Within r²SCAN, Mn at the Σ3 (111)[1-10] symmetric tilt grain boundary in fcc Rh (substituting for Rh 2.2 Å from the boundary plane, one solute atom per 0.75 nm²) (remark: this method missed its lab check) is found to have a segregation energy from a substitutional site in bulk Rh (negative if bound) of -0.07 eV.